Simulation summary

Compound & Space group & System & Theory & Long-lived local moment along one axis from paramagnetic DMFT on the frontier bands [μB] \\
\hline
SrRu2O6 & P-31m & bands: r2scan, kelvin: 600 & r2SCAN+DMFT on the frontier bands at 600 K, paramagnetic & 2.9 \\